Calculated properties

We ran MACE-MPA-0 (machine-learned potential) on Al2Ca2MgTl4 [C2/m] (remark: doubtful: the cell and its end members may not have kept one structure) and found that its energy of mixing from Ca3Tl4Al2 and Mg3Tl4Al2 in the C2/m structure is -7.475 meV/atom.